Compound & Symmetry & System & Method & Result \\
\hline
Fe(C4H8O2)Cl2·2H2O & P21/c & - & r2SCAN+rVV10 & magnetic moment 0.00 μB per atom \\
monoclinic Mn$_3$Pt$_7$ & C2/m & - & r2SCAN & formation energy -0.55 eV per atom \\
cubic Ru$_2$BeGe & Fm-3m & - & r2SCAN+rVV10 & shear modulus 117 GPa; Young's modulus 304 GPa \\
Hf2NiGa3 & Cm & (31-2) surface, no spin & r2SCAN & surface energy 1.71 J/m² \\